First-principles data

[PBEsol] CrRhNi6 (P-6m2), Au substituting for Ni (site 1 of 2), 1 in 18: density of states N(E) averaged over approximately E_F ± 0.4 eV = 1.682 states/eV per atom, DOS spin polarization near E_F = 15.80 %, net μ_spin per cell = 8.79 μB, largest local spin magnetic moment μ_spin = 2.012 μB
[PBEsol] CaLaSe2 (I41/amd), Va_Ca^0 defect, 32-atom simulation cell: density of states N(E) averaged over approximately E_F ± 0.4 eV = 0.375 states/eV per atom
[r2SCAN+SOC] Pt7Cu4 (P-1): density of states N(E) averaged over approximately E_F ± 0.4 eV = 0.809 states/eV per atom
[r2SCAN] PtAuGa2 (P-3m1), Va_Pt^0 defect, 36-atom simulation cell: density of states N(E) averaged over approximately E_F ± 0.4 eV = 0.357 states/eV per atom
[PBEsol] TaMoRh3Co3 (P-6m2), Va_Co^0 defect, 24-atom simulation cell: density of states N(E) averaged over approximately E_F ± 0.4 eV = 0.904 states/eV per atom, DOS spin polarization near E_F = -6.19 %, net μ_spin per cell = 3.144 μB, largest local spin magnetic moment μ_spin = 0.458 μB
[LDA] Y3IrPtAgIn3 (P3), Ni substituting for Pt, 1 in 6: density of states N(E) averaged over approximately E_F ± 0.4 eV = 0.565 states/eV per atom
[HSE06] AgCu4F8 (C2/m), Va_F^0 defect (site 2 of 3), 26-atom simulation cell: density of states N(E) averaged over approximately E_F ± 0.4 eV = 0.170 states/eV per atom, DOS spin polarization near E_F = -99.96 %, net μ_spin per cell = 5 μB, largest local spin magnetic moment μ_spin = 0.812 μB
[r2SCAN] CaPt3PdB (P6/mmm), In substituting for Pd, 1 in 6: density of states N(E) averaged over approximately E_F ± 0.4 eV = 0.351 states/eV per atom
[HSE12s] CaZrP2 (R-3m): density of states N(E) averaged over approximately E_F ± 0.4 eV = 0.091 states/eV per atom
[r2SCAN] MoPt7 (I4/mmm), Va_Mo^0 defect, 40-atom simulation cell: density of states N(E) averaged over approximately E_F ± 0.4 eV = 1.052 states/eV per atom
[PBEsol] Pt9Ge5As (P21/m), middle pair: density of states N(E) averaged over approximately E_F ± 0.4 eV = 0.383 states/eV per atom
[TASK] WMo2VTe8 (Pmm2), Va_Te^0 defect (site 3 of 4), 24-atom simulation cell (remark: doubtful: the cell, or its vacuum, may be too small for this result): density of states N(E) averaged over approximately E_F ± 0.4 eV = 0.262 states/eV per atom, DOS spin polarization near E_F = 14.28 %, net μ_spin per cell = 1.455 μB, largest local spin magnetic moment μ_spin = 2.152 μB
[v2-sregTM] Sc3Fe2Cu (P4/mmm) (remark: doubtful: the average over energy may be far from the value at the Fermi level itself, and can even change the other way): density of states N(E) averaged over approximately E_F ± 0.4 eV = 0.858 states/eV per atom
[SOGGA] PtAu2Sn3 (R-3c): density of states N(E) averaged over approximately E_F ± 0.4 eV = 0.380 states/eV per atom
[rev-vdW-DF2] RuRh2NiAl4 (P4mm): density of states N(E) averaged over approximately E_F ± 0.4 eV = 0.312 states/eV per atom
[vdW-DF2] AgCu5P (P4/mmm), Te substituting for P, 1 in 4: density of states N(E) averaged over approximately E_F ± 0.4 eV = 0.322 states/eV per atom
[TM] CaPdAlSi2 (I-4m2), Ga_Si defect, 1 of 18 replaced: density of states N(E) averaged over approximately E_F ± 0.4 eV = 0.216 states/eV per atom
[r2SCAN+D3(BJ)-ATM] SnZrNb2S8 (P3m1), Va_Nb^0 defect (site 1 of 2), 48-atom simulation cell: density of states N(E) averaged over approximately E_F ± 0.4 eV = 0.275 states/eV per atom
[r2SCAN] Co5Ni4 (I4/mmm), Va_Co^0 defect (next to 8 Co and 4 Ni), 27-atom simulation cell: density of states N(E) averaged over approximately E_F ± 0.4 eV = 0.952 states/eV per atom, DOS spin polarization near E_F = -71.82 %, net μ_spin per cell = 34.55 μB, largest local spin magnetic moment μ_spin = 2.016 μB
[LAK] WC-type vanadium nitride: density of states N(E) averaged over approximately E_F ± 0.4 eV = 0.171 states/eV per atom
[HSE06] Ni5Cu7 (P3m1): density of states N(E) averaged over approximately E_F ± 0.4 eV = 0.273 states/eV per atom, DOS spin polarization near E_F = -15.54 %, largest local spin magnetic moment μ_spin = 1.140 μB
[r2SCAN+D3(BJ)-ATM] VNbO4 (I-4m2), S_O defect (next to 1 Nb and 2 V), 1 of 20 replaced (remark: doubtful: the average over energy may be far from the value at the Fermi level itself, and can even change the other way): density of states N(E) averaged over approximately E_F ± 0.4 eV = 0.280 states/eV per atom
[r2SCAN+SOC] Pt6PdSn (P4/mmm): density of states N(E) averaged over approximately E_F ± 0.4 eV = 0.923 states/eV per atom
[r2SCAN] Y3NbRu4 (P4/mmm), Co_Ru defect (8-fold site), 1 of 16 replaced: density of states N(E) averaged over approximately E_F ± 0.4 eV = 0.459 states/eV per atom
[HSE06] V12AuGa3 (Pmmm), neutral Au-on-Ga antisite (site 1 of 2), 32-atom cell: density of states N(E) averaged over approximately E_F ± 0.4 eV = 0.845 states/eV per atom
[PBEsol] Nb6RhAu (Pm-3): density of states N(E) averaged over approximately E_F ± 0.4 eV = 1.010 states/eV per atom
[r2SCAN] B2 NiMn (Pm-3m), Bi_Ni defect, doped with 25% bismuth (remark: doubtful): density of states N(E) averaged over approximately E_F ± 0.4 eV = 0.521 states/eV per atom, DOS spin polarization near E_F = -37.31 %, net μ_spin per cell = 18.44 μB, largest local spin magnetic moment μ_spin = 4.032 μB
[PBEsol] La8P3Se5 (R-3m): density of states N(E) averaged over approximately E_F ± 0.4 eV = 0.432 states/eV per atom
[r2SCAN] Zr6CrN7 (R-3m), Va_Zr^0 defect (site 2 of 3), 42-atom simulation cell: density of states N(E) averaged over approximately E_F ± 0.4 eV = 0.268 states/eV per atom, DOS spin polarization near E_F = -9.60 %, largest local spin magnetic moment μ_spin = 2.386 μB
[optB88-vdW] Ta4NbCN4 (P3m1): density of states N(E) averaged over approximately E_F ± 0.4 eV = 0.315 states/eV per atom
[rVV10] Nb2Se3Te (P-6m2), Te_Se^0 defect (site 1 of 3), 36-atom simulation cell: density of states N(E) averaged over approximately E_F ± 0.4 eV = 0.827 states/eV per atom
[LDA] Mg3ZnAl3Ge2 (P31m): density of states N(E) averaged over approximately E_F ± 0.4 eV = 0.300 states/eV per atom